{"compound": "Tm2ReAl3", "space_group": "P63/mmc", "method": "linear response in r²SCAN", "electron-phonon coupling λ": 0.32}
{"compound": "CoNi3Si8", "space_group": "Pm-3m", "method": "linear response in r²SCAN", "electron-phonon coupling λ": 0.16}
{"compound": "Pd4Cu3H3", "space_group": "I4mm", "system": "spin-orbit: if heavy", "method": "linear response in r²SCAN", "electron-phonon coupling λ": 0.39}
{"compound": "HfTa2Nb5", "space_group": "R3m", "method": "linear response in r²SCAN", "electron-phonon coupling λ": 1.16}